{"compound": "ScRh3B4", "space_group": "P6_3/m, hexagonal", "method": "r²SCAN", "modulus of rigidity [GPa]": 113, "Young's modulus [GPa]": 294, "Poisson's ratio": 0.30, "density [g/cm3]": 7.83, "bulk modulus [GPa]": 239, "universal elastic anisotropy index": 0.06}
{"compound": "C15H10ClFO3S", "space_group": "P-1, triclinic", "method": "r²SCAN+rVV10", "2p-projected electron count per C site in the occupied bands": 2.7, "DOS-weighted average of E − E_VBM over occupied C 2p states [eV]": -4.88, "1s-projected electron count per H site in the occupied bands": 0.7, "DOS-weighted average of E − E_VBM over occupied H 1s states [eV]": -5.69, "2p-projected electron count per O site in the occupied bands": 4.6, "DOS-weighted average of E − E_VBM over occupied O 2p states [eV]": -4.07}
{"compound": "Ti2MoCo", "space_group": "Fm-3m", "method": "r²SCAN", "interband ε2 at 0.5 eV": 54, "interband ε2 at 0.75 eV": 55, "interband ε2 at 1 eV": 40, "interband ε2 at 1.25 eV": 44, "interband ε2 at 1.5 eV": 35, "interband ε2 at 2 eV": 28}
{"compound": "PSe", "space_group": "C2/m, monoclinic", "method": "r²SCAN+rVV10", "volume per atom [A^3/atom]": 25.1}